Compound & Space group & System & Method & Remark & Result \\
\hline
O$_{2}$_i molecule in a-In-Ga-Zn-O at an In:Ga:Zn atomic ratio of 1:3:6 & - & E$_{F}$ = E$_{CBM}$, with respect to O$_{2}$(g), site bordering a void, geometry at charge 0: spin-triplet O$_{2}$, both O atoms without metal bonds & r2SCAN & a learned potential made the glass; not checked against measurements, and a related check on crystals missed; without dispersion; one site in one model & formation energy in charge state 0 0.03 eV; formation energy in charge state -1 -0.13 eV; formation energy in charge state -2 -0.62 eV \\
ZrHfO$_{4}$ & Pc & $\mathrm{Y_{Hf}}$ center, total magnetic moment 1 μB for q = 0 and 0 μB for q = -1 & DD-r2SCAN & the same atoms are lower as another defect & mass-weighted lattice relaxation ΔQ between the 0 and -1 charge states 3.24 amu^½ Å; ΔR$_{max}$ between charge states 0 and -1 0.16 Å \\
the gas-phase dissociative ionization e⁻ + YCl3(C2H4) → YCl3 + C2H4⁺ + 2 e⁻ & - & - & r2SCAN-D4//ωB97X-D3(BJ) & not checked against measurements & thermochemical threshold at 0 K 10.98 eV \\
Ga$_{2}$La & P6/mmm & structure optimized with r2SCAN & PBEsol + Boltzmann transport with a constant mean free path & the same calculation in r2SCAN missed its lab check; the lattice has imaginary phonons at 295 K in one or more functionals; a component's sign depends on the scattering that is assumed & ordinary Hall coefficient R$_{0}$ at 295 K in a weak field parallel to a (negative for electron-like carriers) 0.485 ×10⁻¹⁰ m³/C; low-field ordinary Hall coefficient R$_{H}$ at 295 K for B ∥ c 0.249 ×10⁻¹⁰ m³/C; direction-averaged initial slope dρ_H/dB of the ordinary Hall resistivity at 295 K (negative if electron-like) 0.406 ×10⁻¹⁰ m³/C \\
Ge2O≡Si• center near the interface of HfO$_{2}$/SiO$_{2}$ with Si$_{0.75}$Ge$_{0.25}$(001) coherently strained to Si & - & 0.4 Å into the Si0.75Ge0.25 from interface 4, the lower (001) face of Si0.75Ge0.25 against SiO2, total charge 0, reaction: Si• + HCl → Si-Cl + H & RPBE + transition-state theory with a kT/h prefactor & one path at one site in one model; the released atom ends up bonded, not free; not checked against measurements & log10(k$_{f}$/s⁻¹) with zero-point energy correction at 125 °C 5.3; log10(k$_{f}$/s⁻¹) with zero-point energy correction at 400 °C 8.7 \\
a-Si$_{2}$N$_{2}$O & - & reaction Si-O + HBr → Si-Br + H-O of one molecule with one Si-O bond, at one Si–O–Si linkage of 120°, 1.62 Å breaking bond selected for a low-energy saddle point, target Si bonded to 2 O and 2 N, leaving O to 2 Si & r2SCAN on r2SCAN+rVV10 geometries & the same calculation in r2SCAN+rVV10 missed its lab check on reaction energies; a learned potential made the glass; the attacked bond doesn't fully break & reaction energy relative to the gas-phase molecule and the pristine glass (negative = exothermic) 1.03 eV \\
wurtzite Al$_{0.75}$Sc$_{0.25}$N:Zr with 6.25% cation-site substitution and 2.08% of cation sites vacant for charge compensation & - & (0001) monodomain film, in-plane biaxial strain -3%, a single quasi-random Al$_{32}$Sc$_{12}$Zr$_{3}$N$_{48}$ configuration & r2SCAN+rVV10 & - & clamped-ion contribution to the piezoelectric constant e33 -0.62 C/m2; e33^int 2.48 C/m2; elastic stiffness coefficient C33, clamped-ion contribution 420 GPa \\
pair of neutral Pd and Os atoms in vacuum & - & b = 0 trajectory on the lowest electronic state found, as a function of relative translational energy & scalar-relativistic CCSD(T) & not checked against measurements; lacks spin-orbit coupling, which matters here & minimum approach distance at an energy of 30 eV 1.434 Å; minimum approach distance at an energy of 100 eV 1.186 Å \\
fluorite CaF$_{2}$ & - & $\mathrm{B_{F}}$ center & DD-RSH-CAM & this charge state isn't settled & distance between B and its nearest neighbor Ca in the -4 charge state 2.42 Å; off-centre displacement of the B atom at charge -4 0.94 Å \\
Zn2SnO4 & P4122 & Sb on Sn's site & HSE06 + a hydrogenic model with r2SCAN's band mass & the host's gap may be too narrow; this method missed its lab check & ε(+/0) − E$_{v}$ 3.30 eV; E$_{c}$ − ε(+/0) 0.03 eV \\
gas-phase DEA pathway from SeO$_{2}$(OH) to the fragment anion OH⁻ and its neutral counterpart SeO$_{2}$ & - & - & ωB97M-V//ωB97X-D3(BJ) & not checked against measurements & thermochemical threshold at 0 K -0.66 eV \\
an isolated pair of neutral Se atoms & - & lowest electronic state found & scalar-relativistic r2SCAN & - & energy of the next electron configuration found above the lowest at 0.25 Å separation 0.03 eV; energy of the next electron configuration found above the lowest at 0.5 Å separation 0.08 eV; energy of the next electron configuration found above the lowest at 0.6 Å separation 0.66 eV \\
face-centered cubic Rh & - & $\mathrm{Ru_{Rh}}$ center & RPBE & the same calculation in PBEsol missed its lab check & elastic dipole P, with P$_{ij}$ = P δ$_{ij}$ (positive for expansion of the host) -0.5 eV \\
adsorbed CH$_{2}$C(O)O on Ru(10$\bar{1}$5) & - & - & rev-vdW-DF2 & - & shortest C–Ru bond length between adsorbate and surface 2.20 Å; shortest O–Ru bond length between adsorbate and surface 2.01 Å; adsorbate C–H bond length 1.09 Å; d(C–C) in the adsorbate 1.45 Å; adsorbate C–O bond length 1.32 Å \\
In-Ga-Zn oxide (amorphous, 4:2:3 metal atomic ratio) & - & Zn atom (bonded to 5 O; 3.65 Å from the defect) at an O vacancy (charge +2; the missing O was bonded to 4 In; nearest metals In at 2.3 Å, In at 2.3 Å, In at 2.6 Å, In at 2.6 Å and In at 3.3 Å) & LAK on r2SCAN geometries & such values missed their lab check; a learned potential made the glass & ⁶⁷Zn quadrupolar coupling constant C_Q 9.7 MHz \\
N$_{2}$ + NH dissociation channel of the isolated HN$_{3}$ molecule & - & parent molecule: hydrazoic acid & ωB97M-V//ωB97X-D3(BJ) & not checked against measurements & bond dissociation energy (BDE) at 0 K 0.62 eV \\
Hf$_{0.5}$Zr$_{0.5}$O$_{2}$ with the monoclinic P21/c structure, Y acceptors on 6.25% of the cation sublattice, O-site vacancies (1.56%) providing charge compensation & - & lattice-matched to the polar phase's (111) plane under 0% biaxial strain, own minimum-energy orientation, cation disorder from a single Hf$_{15}$Zr$_{15}$Y$_{2}$O$_{63}$ SQS & r2SCAN+rVV10 & the monoclinic phase is strongly distorted & effective coordination number of Y 6.5; average first-shell bond length of Y 2.288 Å; effective coordination number of Hf 6.2; average first-shell bond length of Hf 2.118 Å; effective coordination number of Zr 6.2; average first-shell bond length of Zr 2.131 Å \\
amorphous SiO$_{2}$ with 4.1×10¹⁴ OH/cm² & - & Mo(C6H6)2 adsorbed on a full inhibitor layer of acetic acid (bound by AcOH + OH* → C2H3O2* + H2O; 3.4 per nm²), less one molecule per cell,, 1.45 nm² surface unit cell & optB88-vdW//r2SCAN+rVV10 & not checked against measurements; a structure isn't fully relaxed; one patch of a glass that a learned potential made; the slab has a lower form & E$_{ads}$ of the molecule (negative = bound) -0.79 eV \\
gas-phase ion-pair formation e⁻ + HfMe2 → HfMe⁺ + CH3⁻ + e⁻ & - & - & PBE0-D3(BJ)//ωB97X-D3(BJ) & not checked against measurements; the spin-orbit correction may lower a closed shell slightly too much & thermochemical threshold at 0 K 9.48 eV \\
atomic F adsorbate on the Pd(100) slab & - & most favorable site, 1.6 F atoms nm⁻² & r2SCAN+rVV10 on rescaled rev-vdW-DF2 geometries & the same calculation in rev-vdW-DF2 missed its lab check on pure metals & adsorption energy (F taken from gaseous HF minus ½ H2, negative if exothermic) 0.06 eV \\
gaseous SiCl2I & - & name: dichloroiodosilyl radical & ωB97X-D3(BJ) & - & distance from the silicon centre to a ligand chlorine atom 2.043 Å; Si–I distance 2.412 Å; Cl–Si–Cl valence angle 108 deg; θ(Cl–Si–I) 110 deg \\
atomic Sc adsorbed on Al/Sc-terminated Al3Sc(111) & - & - & optB88-vdW//rev-vdW-DF2 & the same calculation in rev-vdW-DF2 missed its lab check & formation energy relative to the Sc bulk phase 0.45 eV \\
gaseous BCl3(AsH3) & - & name: (arsine)trichloroboron & ωB97M-V without VV10//ωB97X-D3(BJ) & not checked against measurements & electronic contribution to the mean static polarizability 13.5 Å3 \\
In-Ga-Zn oxide (amorphous, 10:1:1 metal atomic ratio) & - & In atom (neighbours O at 2.06, 2.08, 2.09, 2.09 and 2.38 Å; nearest metal In at 3.11 Å; 2.36 Å from the defect) at an O vacancy (charge +2; the missing O was bonded to 4 In; nearest metals In at 2.1 Å, In at 2.4 Å, In at 2.6 Å, In at 2.6 Å and Zn at 3.4 Å) & r2SCAN & not checked against measurements; a learned potential made the glass; without the cell's charged background, about 0.2 eV higher per unit of positive charge; with the core hole its sign may differ & initial-state ΔBE(In 1s) vs. the In mean in the defect-free film 0.29 eV; defect-induced initial-state shift in the In 1s binding energy of the same atom 0.49 eV \\
rutile SnO2 & P42/mnm & Y on Sn's site & r2SCAN & - & QTAIM charge of the Y atom with the defect in the -1 charge state 2.27 e \\
gas-phase reaction ZrCl3(NEt2) → ZrHCl3 + EtN=CHMe & - & - & ωB97M(2)//PBE0-D3(BJ) & not checked against measurements; the saddle lies below the separated products & one-step enthalpic barrier at 298 K 171.9 kJ/mol \\
H/O/TiN(111) with a full O layer on the next-layer N sites and an H:O ratio of 1:3, H sitting on O & - & reaction O-H* + SiMe2(NMe2)2 → O-SiMe2(NMe2)* + HNMe2 (SiMe2(NMe2)2 = bis(dimethylamino)dimethylsilane), supercell area 0.93 nm², p$_{gas}$ = 10 Pa & transition-state theory on optB88-vdW//r2SCAN+rVV10 & r2SCAN+rVV10 missed its lab check on sticking probabilities; from a constrained structure, not a true saddle; with estimated vibrations & log10 of the site-normalised net rate (s⁻¹) at 150 °C, parallel reactions not considered -5.7; log10 of the site-normalised net rate (s⁻¹) at 250 °C, parallel reactions not considered -4.4; log10 of the site-normalised net rate (s⁻¹) at 350 °C, parallel reactions not considered -3.9; log10 of the site-normalised net rate (s⁻¹) at 450 °C, parallel reactions not considered -3.6 \\
bcc Ta & - & $\mathrm{Ni_{Ta}}$ center & r2SCAN & the same calculation in PBEsol missed its lab check & relaxation volume ΔV$_{rel}$ -7.4 Å3; slope of the defect formation energy versus biaxial strain in the (110) plane (tensile positive) 90 meV/%; strain coefficient of the formation energy for uniaxial stress along [100], tension positive 23 meV/% \\
otherwise adsorbate-free In$_{0.25}$Ga$_{0.75}$N(10$\bar{1}$0) surface & - & reaction Mg(C5H5)2(g) + NH2* → NH(MgC5H5)* + C5H6(g) (exchange with a surface group; the two bonds swap partners) at a surface Ga atom, H adsorbed on a neighbouring N atom, 1.39 nm² slab cell & transition-state theory on rev-vdW-DF2//r2SCAN+rVV10 & not checked against measurements; a higher saddle may lie on the way; a lower path may exist; crowded by its periodic images; one random arrangement of the alloy; the products lie above the transition state; the saddle covers only a later part of the step & log10[k(700 °C)/s⁻¹], starting from the first state of the path 5.4; log10[k(900 °C)/s⁻¹], starting from the first state of the path 6.7; log10[k(1100 °C)/s⁻¹], starting from the first state of the path 7.7 \\
pristine Ir(111) & - & C atom (bonded to H and 2 C, and to Ir of the surface; C-C 1.49 to 1.52 Å, C-surface Ir 2.19 Å) of intact adsorbed RuCp2, 0.98 nm⁻² coverage & RPBE ΔSCF on r2SCAN+rVV10 geometries & its lab check passed, but had no case like this; partly dissociated, with a bond stretched by over 18%; at best metastable, as a reacted form is lower & E$_{B}$(C 1s) (E$_{F}$ = 0, calibrated to one experimental line) 284.09 eV \\
rock-salt HfN(001) barrier layer of 4 atomic planes between fcc Cu(111) leads & - & stack read upward, surface meshes matched 15:8:15 by count, imposed strain up to 1.8%, close-packed rows and the two electrodes each aligned & r2SCAN & an idealized interface & net Bader charge of the lower Cu normalized to interface area -3.0 e/nm²; HfN net Bader charge per unit interface area 6.0 e/nm²; net Bader charge per unit area of the upper Cu -3.0 e/nm² \\
PtF⁻ + O dissociation channel of electron attachment to an isolated PtOF molecule & - & - & CCSD(T)//ωB97X-D3(BJ) & not checked against measurements; a ground state's spin is unsure & thermochemical threshold at 0 K 1.85 eV \\